monoclinic Ba3Mg3Au6ZnCd2 in C2 was studied in DFT (r2SCAN), where its ρ_calc equals 8.672 g/cm³, its mean distance to the closest neighbouring atom equals 2.893 Å, its unit cell dimension a equals 6.336 Å, its lattice parameter b equals 18.90 Å, its unit cell dimension c equals 7.008 Å and its conventional unit cell angle β equals 116.8 deg.
Within DFT (r2SCAN), monoclinic Ga5N2Sb3 in Cm is found to have a ρ_calc of 5.990 g/cm³, a mean distance to the closest neighbouring atom of 2.234 Å, a unit cell dimension a of 12.57 Å, a lattice parameter b of 3.876 Å, a unit cell dimension c of 9.648 Å and a conventional unit cell angle β of 119.0 deg.
Within DFT (PBEsol), monoclinic Pb3Zn2Sn3S8 in Cm is found to have a ρ_calc of 6.143 g/cm³, a mean distance to the closest neighbouring atom of 2.519 Å, a unit cell dimension a of 30.59 Å, a lattice parameter b of 3.947 Å, a unit cell dimension c of 6.178 Å and a conventional unit cell angle β of 98.30 deg.
Within hybrid DFT (HSE06), Rb2PdBr3I in Amm2 is found to have a ρ_calc of 3.742 g/cm³, a mean distance to the closest neighbouring atom of 2.798 Å, a unit cell dimension a of 4.689 Å, a lattice parameter b of 11.40 Å, a unit cell dimension c of 10.69 Å and a mean nearest-neighbour distance of Br of 2.464 Å.
monoclinic ordered Na0.5Li1.5CuAs in Pm was studied in DFT (PBEsol), where its ρ_calc equals 3.923 g/cm³, its mean distance to the closest neighbouring atom equals 2.536 Å, its unit cell dimension a equals 5.143 Å, its lattice parameter b equals 4.977 Å, its unit cell dimension c equals 5.383 Å and its conventional unit cell angle β equals 99.79 deg.
orthorhombic TaFeP in Pnma was studied in DFT (r2SCAN), where its ρ_calc equals 11.90 g/cm³, its mean distance to the closest neighbouring atom equals 2.345 Å, its unit cell dimension a equals 6.086 Å, its lattice parameter b equals 3.569 Å, its unit cell dimension c equals 6.882 Å and its Ta–neighbour distance averaged over the 15 closest atoms equals 2.803 Å.
Within hybrid DFT (HSE06), triclinic ordered Rb2Al0.5InGa0.5As2O in P1 is found to have a ρ_calc of 4.509 g/cm³, a mean distance to the closest neighbouring atom of 2.446 Å, a unit cell dimension a of 6.602 Å, a lattice parameter b of 7.647 Å, a unit cell dimension c of 8.346 Å and a mean nearest-neighbour distance of Ga of 1.852 Å.
tetragonal La4Y4Bi3Sb in I4mm was studied in DFT (r2SCAN), where its ρ_calc equals 7.082 g/cm³, its mean distance to the closest neighbouring atom equals 3.334 Å, its unit cell dimension a equals 6.593 Å, its unit cell dimension c equals 17.91 Å, its Bi–neighbour distance averaged over the 9 closest atoms equals 3.372 Å and its Sb–neighbour distance averaged over the 9 closest atoms equals 3.351 Å.
orthorhombic Cs2AuP in Cmcm was studied in hybrid DFT (HSE06), where its ρ_calc equals 5.745 g/cm³, its mean distance to the closest neighbouring atom equals 3.027 Å, its unit cell dimension a equals 10.97 Å, its lattice parameter b equals 7.699 Å, its unit cell dimension c equals 6.759 Å and its P–neighbour distance averaged over the 2 closest atoms equals 2.401 Å.
Within hybrid DFT (HSE06), triclinic ordered Ta0.5Nb1.5SnO6 in P1 is found to have a ρ_calc of 6.319 g/cm³, a mean distance to the closest neighbouring atom of 1.907 Å, a unit cell dimension a of 4.871 Å, a lattice parameter b of 5.583 Å, a unit cell dimension c of 8.931 Å and a Ta–neighbour distance averaged over the 6 closest atoms of 1.999 Å.
Within DFT (r2SCAN), orthorhombic ScTa3Nb5 in Imm2 is found to have a ρ_calc of 10.46 g/cm³, a mean distance to the closest neighbouring atom of 2.801 Å, a unit cell dimension a of 3.326 Å, a lattice parameter b of 10.01 Å, a unit cell dimension c of 10.04 Å and a Nb–neighbour distance averaged over the 8 closest atoms of 2.876 Å.
orthorhombic ZrNbFe2As2 in Pmn21 was studied in DFT (r2SCAN), where its ρ_calc equals 8.557 g/cm³, its mean distance to the closest neighbouring atom equals 2.460 Å, its unit cell dimension a equals 3.811 Å, its lattice parameter b equals 6.389 Å, its unit cell dimension c equals 7.103 Å and its As–neighbour distance averaged over the 9 closest atoms equals 2.565 Å.
Within DFT (PBEsol), Sc3TiNi2Pd2 in F222 is found to have a ρ_calc of 6.675 g/cm³, a mean distance to the closest neighbouring atom of 2.690 Å, a Pd–neighbour distance averaged over the 14 closest atoms of 2.919 Å and a Ni–neighbour distance averaged over the 14 closest atoms of 2.944 Å.
Within DFT (r2SCAN), monoclinic CdFeGe2O6 in C2/c is found to have a ρ_calc of 5.641 g/cm³, a mean distance to the closest neighbouring atom of 1.837 Å, a unit cell dimension a of 10.05 Å, a lattice parameter b of 9.191 Å, a unit cell dimension c of 5.342 Å and a conventional unit cell angle β of 102.2 deg.
monoclinic ordered HfMo0.5W0.5O5 in Pm was studied in DFT (r2SCAN), where its ρ_calc equals 7.360 g/cm³, its mean distance to the closest neighbouring atom equals 1.881 Å, its lattice parameter b equals 3.763 Å, its unit cell dimension c equals 7.427 Å, its conventional unit cell angle β equals 90.89 deg and its W–neighbour distance averaged over the 6 closest atoms equals 1.944 Å.
Within DFT (r2SCAN), hexagonal MgMnZn4Se6 in P-6 is found to have a ρ_calc of 4.860 g/cm³, a mean distance to the closest neighbouring atom of 2.445 Å, a unit cell dimension a of 7.401 Å, a unit cell dimension c of 5.867 Å, a Mn–neighbour distance averaged over the 5 closest atoms of 2.668 Å and a Zn–neighbour distance averaged over the 5 closest atoms of 2.643 Å.
monoclinic ordered Sr2Si0.5Ge0.5F8 in C2/m was studied in hybrid DFT (HSE06), where its ρ_calc equals 3.875 g/cm³, its mean distance to the closest neighbouring atom equals 1.981 Å, its unit cell dimension a equals 11.08 Å, its lattice parameter b equals 7.468 Å, its unit cell dimension c equals 9.367 Å and its conventional unit cell angle β equals 123.4 deg.
Within DFT (r2SCAN), orthorhombic Zr2NiPt in Pmc21 is found to have a ρ_calc of 10.09 g/cm³, a mean distance to the closest neighbouring atom of 2.694 Å, a unit cell dimension a of 4.226 Å, a lattice parameter b of 5.335 Å, a unit cell dimension c of 6.371 Å and a Ni–neighbour distance averaged over the 11 closest atoms of 2.864 Å.
monoclinic Ag3Rh3Co6Al4 in Cm was studied in DFT (PBEsol), where its ρ_calc equals 8.740 g/cm³, its mean distance to the closest neighbouring atom equals 2.458 Å, its unit cell dimension a equals 10.29 Å, its lattice parameter b equals 7.747 Å, its unit cell dimension c equals 6.984 Å and its conventional unit cell angle β equals 131.7 deg.
Within DFT (r2SCAN), monoclinic ordered Cd0.25Zn0.125Hg0.625S0.25Te0.75 in Cm is found to have a ρ_calc of 6.909 g/cm³, a mean distance to the closest neighbouring atom of 2.654 Å, a unit cell dimension a of 12.63 Å, a lattice parameter b of 8.992 Å, a unit cell dimension c of 8.987 Å and a conventional unit cell angle β of 90.15 deg.
Within DFT (r2SCAN), Ni5Ru3Si12 in C222 is found to have a ρ_calc of 5.899 g/cm³, a mean distance to the closest neighbouring atom of 2.315 Å, a unit cell dimension a of 7.711 Å, a lattice parameter b of 7.874 Å, a unit cell dimension c of 8.657 Å and a Ru–neighbour distance averaged over the 6 closest atoms of 2.427 Å.
tetragonal NaCa2NSe in P4/mmm was studied in DFT (r2SCAN), where its ρ_calc equals 3.155 g/cm³, its mean distance to the closest neighbouring atom equals 2.523 Å and its Na–neighbour distance averaged over the 2 closest atoms equals 2.283 Å.
Within hybrid DFT (HSE06), ZrGeO4 in P4/nbm is found to have a ρ_calc of 6.157 g/cm³, a mean distance to the closest neighbouring atom of 1.849 Å, a unit cell dimension a of 5.119 Å, a unit cell dimension c of 4.691 Å, a Ge–neighbour distance averaged over the 6 closest atoms of 2.046 Å and a Zr–neighbour distance averaged over the 6 closest atoms of 2.203 Å.
rhombohedral W3SeO12 in R-3 was studied in DFT (r2SCAN), where its ρ_calc equals 7.200 g/cm³, its mean distance to the closest neighbouring atom equals 1.847 Å, its unit cell dimension a equals 5.040 Å, its unit cell dimension c equals 25.87 Å, its W–neighbour distance averaged over the 6 closest atoms equals 1.904 Å and its Se–neighbour distance averaged over the 6 closest atoms equals 1.783 Å.
cubic calcium hydride fluoride in F-43m was studied in hybrid DFT (HSE06), where its ρ_calc equals 2.460 g/cm³, its mean distance to the closest neighbouring atom equals 2.362 Å, its F–neighbour distance averaged over the 4 closest atoms equals 2.362 Å and its H–neighbour distance averaged over the 4 closest atoms equals 2.362 Å.
trigonal Ag3Al2GaS6 in P31m was studied in hybrid DFT (HSE06), where its ρ_calc equals 4.777 g/cm³, its mean distance to the closest neighbouring atom equals 2.414 Å, its unit cell dimension a equals 6.122 Å, its unit cell dimension c equals 6.851 Å, its Al–neighbour distance averaged over the 6 closest atoms equals 2.420 Å and its Ga–neighbour distance averaged over the 6 closest atoms equals 2.460 Å.
orthorhombic ZrTi2Pt4Si4 in Imm2 was studied in DFT (r2SCAN), where its ρ_calc equals 10.45 g/cm³, its mean distance to the closest neighbouring atom equals 2.464 Å, its unit cell dimension a equals 3.965 Å, its lattice parameter b equals 6.775 Å, its unit cell dimension c equals 12.78 Å and its Zr–neighbour distance averaged over the 6 closest atoms equals 2.831 Å.
zinc-blende tin carbide was studied in DFT (r2SCAN), where its ρ_calc equals 6.747 g/cm³, its mean distance to the closest neighbouring atom equals 2.186 Å, its Sn–neighbour distance averaged over the 4 closest atoms equals 2.186 Å and its C–neighbour distance averaged over the 4 closest atoms equals 2.186 Å.
Within DFT (r2SCAN), monoclinic ordered La2Rh2In0.5Ga0.5 in C2/m is found to have a ρ_calc of 8.411 g/cm³, a mean distance to the closest neighbouring atom of 2.740 Å, a unit cell dimension a of 9.762 Å, a lattice parameter b of 6.022 Å, a unit cell dimension c of 7.736 Å and a conventional unit cell angle β of 90.24 deg.
Within DFT (r2SCAN), hexagonal Pb5GeSe6 in P-62m is found to have a ρ_calc of 7.707 g/cm³, a mean distance to the closest neighbouring atom of 2.981 Å, a unit cell dimension a of 7.228 Å, a unit cell dimension c of 7.536 Å, a Pb–neighbour distance averaged over the 6 closest atoms of 3.088 Å and a Ge–neighbour distance averaged over the 6 closest atoms of 2.924 Å.
Within r2SCAN+rVV10, triclinic MoPt2SeS4Te in P1 is found to have a ρ_calc of 7.054 g/cm³, a mean distance to the closest neighbouring atom of 2.385 Å, a unit cell dimension a of 6.044 Å, a lattice parameter b of 6.181 Å, a unit cell dimension c of 6.250 Å and a Se–neighbour distance averaged over the 3 closest atoms of 2.579 Å.
Within HSE06+D3, monoclinic AsP3Se6 in Cm is found to have a ρ_calc of 4.619 g/cm³, a mean distance to the closest neighbouring atom of 2.317 Å, a unit cell dimension a of 13.04 Å, a lattice parameter b of 3.572 Å, a unit cell dimension c of 10.61 Å and a conventional unit cell angle β of 110.9 deg.